Simulation summary

Task: estimate the MACE-MPA-0 (machine-learned potential) result for SnZnZr4C2 (P-6m2).
Answer: volume 17.6 Å3/atom

Task: estimate the TPSSh result for NbK3Se4 (I-43m).
Answer: volume 33.5 Å3/atom

Task: estimate the mBEEF result for Al3Ga2Zr (P-4m2).
Answer: volume 17.9 Å3/atom

Task: estimate the r²SCAN+SOC result for ZrCdN2 (R-3m).
Answer: volume 12.9 Å3/atom

Task: estimate the HSE result for In2Pd (I4/mcm) (+0.8% biaxial strain in the (100) plane).
Answer: volume 20.7 Å3/atom

Task: estimate the HSE result for Hg3CdSe2STe (Cm).
Answer: volume 29.9 Å3/atom

Q: What does vdW-DF-cx give for Cd3SSe2 (P31m)?
A: The volume is 27.6 Å3/atom.

Q: What does HSE give for ZnCuY2As2O2 (P-4m2) (+2.4% biaxial strain in the (110) plane)?
A: The volume is 17.5 Å3/atom.